Simulation summary

polar o-phase (Pca21) HfO2 (001) film with 2 layers of metal ions and vacuum on both sides, P ∥ c, 2 H2O(ads) per face and 1 H⁺ transferred (+ face → − face) per 26 Å² cell | r²SCAN on r²SCAN+rVV10 geometries (remark: not checked against measurements; sensitive to the arrangement of H) | vacuum level at the polarization's positive face minus that at its negative face -0.16 eV
polar o-phase (Pca21) HfO2 (100) film with 6 layers of metal ions and vacuum on both sides, polar axis c, 1×2 cell, bare, doped with 1 La for Hf and 1 interstitial H per 51 Å² cell, dopants in the second cation layer | r²SCAN on r²SCAN+rVV10 geometries (remark: the same calculation in r2SCAN+rVV10 missed its lab check; includes a lasting rearrangement of the host; includes a move of the H to the surface; the doped film is only metastable with the dopants in the middle) | segregation energy from the film's middle (negative if favorable) -0.363 eV per La